Calculated properties

With r2SCAN+rVV10 with HSE06 band edges, we obtain for the BaB2Se6 (001) [Cmce]/Ge (110) [Fd-3m] heterojunction a VBO (BaB2Se6 relative to Ge) of -1.58 eV and a CBO (BaB2Se6 relative to Ge) of 0.344 eV.